formula	symmetry	system	method	remark	isotropic component of the aluminum-27 hyperfine interaction [MHz]	²⁷Al dipolar hyperfine coupling b (A_∥ = a_iso + 2b) [MHz]
theta-alumina	-	complex of a N substitutional on O and a Mg substitutional on Al, charge +1, spin 1/2, on the O site with 3 Al at a mean 1.83 Å and the Al site with 6 O at a mean 1.93 Å, about C1 symmetry, nucleus: Al with 3 O at 1.72 to 1.76 Å and 1 N at 1.91 Å, 1.91 Å from the atom with the most spin	DD-PBE0 on HSE06 geometries	the isotropic part lacks core polarization	-26.1	1.38
wurtzite AlN	P63mc	Be on Al's site next to Ti on Al's site, charge -1, spin 1/2, about Cs symmetry, nucleus: Al with 4 N at 1.88 to 1.90 Å, 2.94 Å from the atom with the most spin, mean of 2 alike	HSE06	the isotropic part lacks core polarization	13.9	0.61